Within PET-OMat-S (machine-learned potential), CuPtPTe2 (space group Cmc21) (ε_biax = +2% in the (100) plane, all other strains zero) is found to have a strain energy per atom of 10.05 meV atom⁻¹ and an average in-plane stress (tensile positive) of 3.470 GPa.